Simulation summary

hybrid DFT (HSE06) gives a Ba2SrAl2As4(010) slab in No. 12 (thickness t = 6.2 Å) a calculated smallest direct gap of 0.827 eV.
hybrid DFT (HSE06) gives a HgGeS(11-20) slab in No. 156 (thickness t = 7.1 Å) a calculated smallest direct gap of 1.745 eV.
rev-vdW-DF2 predicts that a two-dimensional (2D) nanosheet of ScBiTe3 in No. 160 (2 layers thick) has a calculated smallest direct gap of 0.374 eV.
DFT (PBEsol) gives YMoN3 in No. 11 a calculated smallest direct gap of 1.242 eV.
SG4 gives the (010) surface of Cs2PbZn2S4 in C2/m (8.1 Å film) a calculated smallest direct gap of 1.817 eV.
hybrid DFT (HSE06) predicts that a Mg2CdZn2Te5(100) slab in No. 119 (thickness t = 6.7 Å) has a calculated smallest direct gap of 2.521 eV.
r²SCAN+rVV10 gives a GeO2(001) slab in No. 12 (thickness t = 19.6 Å) (remark: doubtful: the cell isn't fully relaxed) a calculated smallest direct gap of 3.333 eV. When bulk GeO2 (rutile, P42/mnm) is measured, the optical gap is 5.35 eV (direct-allowed transition).
HISS predicts that a two-dimensional (2D) nanosheet of In8Te2Se3S3 in No. 8 (1L) has a calculated smallest direct gap of 2.281 eV and a hole mass (harmonic mean over directions) of 0.266 m_e.